Computed values

Task: estimate the r2SCAN+rVV10 result for Zn₅S₃F₄ (P2₁2₁2, #18).
Answer: formation energy -1.8 eV per atom